Relaxed structures from a DFT study of the reaction GaCl3(g) → GaCl2* + Cl* (dissociative adsorption; the two halves go to opposite ends of two neighbouring dimers) at whichever two nearby dimer atoms give the lowest path (bare Ge and bare Ge) on clean Ge(001)-2×1

They can include metastable forms and reference structures, such as a clean host or a free molecule. Learned potentials proposed many of the starting structures, and made any amorphous part.

A slab (Cl3GaGe112H32), relaxed in r2SCAN+rVV10 with the first 64 atoms held:
148
Lattice="16.001 0 0 0 16.001 0 0 0 27.5" pbc="T T F"
H 2 0.829 6
H 6 0.829 6
H 10.001 0.829 6
H 14.001 0.829 6
H 2 3.171 6
H 6 3.171 6
H 10.001 3.171 6
H 14.001 3.171 6
H 2 4.829 6
H 6 4.829 6
H 10.001 4.829 6
H 14.001 4.829 6
H 2 7.171 6
H 6 7.171 6
H 10.001 7.171 6
H 14.001 7.171 6
H 2 8.83 6
H 6 8.83 6
H 10.001 8.83 6
H 14.001 8.83 6
H 2 11.172 6
H 6 11.172 6
H 10.001 11.172 6
H 14.001 11.172 6
H 2 12.83 6
H 6 12.83 6
H 10.001 12.83 6
H 14.001 12.83 6
H 2 15.172 6
H 6 15.172 6
H 10.001 15.172 6
H 14.001 15.172 6
Ge 2 2 7
Ge 6 2 7
Ge 10.001 2 7
Ge 14.001 2 7
Ge 2 6 7
Ge 6 6 7
Ge 10.001 6 7
Ge 14.001 6 7
Ge 2 10.001 7
Ge 6 10.001 7
Ge 10.001 10.001 7
Ge 14.001 10.001 7
Ge 2 14.001 7
Ge 6 14.001 7
Ge 10.001 14.001 7
Ge 14.001 14.001 7
Ge 0 2 8.414
Ge 4 2 8.414
Ge 8.001 2 8.414
Ge 12.001 2 8.414
Ge 0 6 8.414
Ge 4 6 8.414
Ge 8.001 6 8.414
Ge 12.001 6 8.414
Ge 0 10.001 8.414
Ge 4 10.001 8.414
Ge 8.001 10.001 8.414
Ge 12.001 10.001 8.414
Ge 0 14.001 8.414
Ge 4 14.001 8.414
Ge 8.001 14.001 8.414
Ge 12.001 14.001 8.414
Ge 4.026 0.003 9.812
Ge 7.967 0.002 9.809
Ge 12.056 0.002 9.83
Ge 15.966 0.002 9.831
Ge 4.019 4.003 9.824
Ge 7.963 3.997 9.834
Ge 12.043 3.997 9.824
Ge 15.958 4.002 9.814
Ge 4.033 8.001 9.819
Ge 7.965 7.999 9.82
Ge 12.038 7.999 9.844
Ge 15.965 8.002 9.838
Ge 4.017 11.996 9.821
Ge 7.969 12.002 9.833
Ge 12.056 11.999 9.817
Ge 15.962 11.999 9.817
Ge 1.978 4.004 11.147
Ge 10.033 11.967 11.137
Ge 10.005 15.982 11.125
Ge 10.013 3.991 11.158
Ge 2.008 8.012 11.157
Ge 9.988 7.999 11.162
Ge 1.979 11.999 11.15
Ge 2.004 15.998 11.152
Ge 6 0.011 11.286
Ge 5.984 4.019 11.322
Ge 14.004 4.014 11.323
Ge 6.001 8.003 11.305
Ge 5.982 11.982 11.309
Ge 14.011 11.993 11.327
Ge 14.005 8.023 11.363
Ge 14.011 15.988 11.361
Ge 1.992 2.003 12.532
Ge 9.989 1.96 12.536
Ge 1.994 6.002 12.535
Ge 2.011 10.006 12.547
Ge 2.006 14.002 12.531
Ge 10.014 13.99 12.496
Ge 10.003 5.984 12.554
Ge 9.984 9.991 12.557
Ge 5.94 2.01 12.749
Ge 5.942 14.009 12.711
Ge 14.028 2.016 12.788
Ge 5.981 6.015 12.783
Ge 14.012 6.007 12.803
Ge 5.998 9.988 12.775
Ge 14.01 10.027 12.84
Ge 14.035 13.971 12.82
Ge 8.053 13.936 13.943
Ge 3.894 1.875 14.131
Ge 8.021 2.034 14.075
Ge 0.1 2.136 14.145
Ge 11.931 2.185 14.111
Ge 0.098 5.884 14.144
Ge 11.918 5.911 14.14
Ge 3.906 6.15 14.132
Ge 8.058 6.187 14.132
Ge 3.917 9.878 14.088
Ge 8.084 9.916 14.091
Ge 11.909 13.808 14.123
Ge 3.901 14.141 14.074
Ge 0.125 10.177 14.177
Ge 11.889 10.182 14.167
Ge 0.134 13.837 14.171
Ge 11.227 0.001 14.905
Ge 3.019 4.016 14.92
Ge 9.002 4.099 14.948
Ge 1.01 8.023 14.908
Ge 10.991 8.043 14.911
Ge 1.011 15.996 14.901
Ge 3.258 12.013 15.097
Ge 8.721 15.947 15.16
Ge 8.714 11.991 15.274
Ge 3.397 8.032 15.731
Ge 8.601 8.06 15.717
Ge 3.402 15.986 15.729
Ge 0.631 4.01 15.755
Ge 11.398 4.031 15.75
Ge 11.288 12.023 15.838
Ge 0.73 12.01 15.855
Cl 4.859 12.104 17.083
Ga 7.195 12.21 17.166
Cl 8.108 15.664 17.26
Cl 7.463 12.28 19.282
